Simulation summary

When the recoil ejection of Br from the surface of Br-modified Ge(100) (1.6 Br atoms/nm² added to the clean p(2×2) buckled-dimer surface) (3.845 eV Br recoil perpendicular to and away from the surface, outermost site, 1 Br–Ge surface bond, cell area 1.28 nm², 0 K, one run) is calculated with r2SCAN molecular dynamics, the maximum attractive force on the departing Br atom is 1.93 eV/Å, the Br rise at F_max is 0.51 Å, the θ_exit (from the surface normal, as the Br comes clear) is 18 degrees, the kinetic energy of the outgoing bromine atom transverse to the surface normal as it comes free is 0.05 eV, the lattice kinetic energy as the departing Br atom clears the slab is 0.15 eV and the maximum displacement magnitude among slab atoms when the Br recoil has just cleared the surface is 0.60 Å.